Computed values

Crystal	Space group	Case	Theory	Remark	Result	measured
CrHfCN	#74	-	r2SCAN	-	calculated density 9.847 g cm⁻³; average nearest-neighbor distance 2.160 Å	-
Pd3Au2AgPb2	#38	-	PET-OMat-S (machine-learned potential)	-	lowest optical-branch frequency at the BZ center (negative for an imaginary mode) 36.39 cm-1	-
AuVF6	#148	+2% uniaxial strain along [0001]	PBEsol+U	-	V/N 13.1 Å³ per atom	-
In4GaN4As	I-4m2	-	MS0	-	reflectivity at 589 nm 21.06 %; 589 nm refractive index 2.651; k at 589 nm 0.322; 193 nm refractive index 1.690; k at 193 nm 1.875	-
Ag4SiGeS6	Cm	at 8 GPa	PBEsol	-	V/N 18.3 Å³ per atom	-
Hg4ZnTe5	R-3m	-	PBEsol	-	ΔH_f -0.08 eV per atom	-
MnFe4Al3	P4/mmm	+1% uniaxial strain along [001]	HISS	doubtful: it relaxed to a cell whose proportions differ from the given one's by over 8%	calculated VBM–CBM gap 0.00 eV	-
BaMnAs	#129	at 4.5 GPa	HSE06	doubtful: it relaxed to a cell whose proportions differ from the given one's by over 8%	elastic constant C13 28.36 GPa; elastic constant C33 63.25 GPa; elastic constant C44 1.28 GPa; highest spin magnetic moment among all atomic sites 4.327 Bohr magnetons; Hill-averaged Poisson ratio 0.369	-
nickel orthosilicate	#227	-	r2SCAN	-	a 8.042 Å; calculated density 5.349 g cm⁻³; average nearest-neighbor distance 1.772 Å; smallest first-neighbour distance of nickel 2.060 Å; largest Ni–ligand distance in the first coordination shell 2.060 Å	a = 8.02 Å (spinel, high-pressure form), density = 5.348 g/cm³ (γ (spinel), 296 K, X-ray diffraction)
HgZn3STe3	#160	-0.75% biaxial strain in the (0001) plane	PET-MAD-S 1.6 (machine-learned potential)	-	E(ε) − E(0) 0.772 meV atom⁻¹; average in-plane normal stress (+ tensile, − compressive) -0.619 GPa	-
K4WO5	#79	-1% biaxial strain in the (110) plane	LDA	-	effective mass of electrons 0.67 mₑ	-
GaAlPSb	P3m1	-	PET-MAD-S 1.6 (machine-learned potential)	without LO-TO splitting	highest-frequency Γ mode without LO–TO splitting 414 cm-1	-
SrAg2Si2	#139	-	LDA	-	calculated VBM–CBM gap 0.00 eV	-
BaYLiTe3	P21/m	on the lattice of BaYLiSe3	LAK	-	effective mass of electrons 0.38 mₑ	-
TaW2C	Cmmm	-	PET-OMat-S (machine-learned potential)	without LO-TO splitting	highest-frequency Γ mode without LO–TO splitting 771 cm-1	-
Li2MgI4	#65	-	PBEsol+D3(BJ)	doubtful: it includes the strain energy of another functional's geometry	ΔH_f -1.51 eV per atom	-